Computed values

formula  space group  method  calculated excess of the smallest direct bandgap over the fundamental bandgap at the DD-RSH-CAM level [eV]
Be7Se4S3  P63  DD-RSH-CAM with spin-orbit coupling  0.48
ZnBaS2  P3121  DD-RSH-CAM with spin-orbit coupling  0.00
In2Ag2GeS6  Cc  DD-RSH-CAM with spin-orbit coupling  0.00
In2SnBr6  R3  DD-RSH-CAM with spin-orbit coupling  0.59
BiSeBr  Pnma  DD-RSH-CAM with spin-orbit coupling  0.07
Ba2SbH  P4/nmm  DD-RSH-CAM with spin-orbit coupling  0.00
KBiS2  R-3m  DD-RSH-CAM with spin-orbit coupling  0.32
Pb2MgF6  C2/c  DD-RSH-CAM with spin-orbit coupling  0.22
ordered K0.5Na0.5C  Pnma  DD-RSH-CAM  0.00
CdZnS2  I-42d  DD-RSH-CAM with spin-orbit coupling  0.00
BiSiS3  P21/c  DD-RSH-CAM with spin-orbit coupling  0.07
InGaS2  P63mc  DD-RSH-CAM with spin-orbit coupling  0.00
YCaNaF6  P3  DD-RSH-CAM with spin-orbit coupling  0.00
CdS2O7  C2  DD-RSH-CAM with spin-orbit coupling  0.18
InTlI2  Amm2  DD-RSH-CAM with spin-orbit coupling  0.00
TlK2Cl3  Cmmm  DD-RSH-CAM with spin-orbit coupling  0.00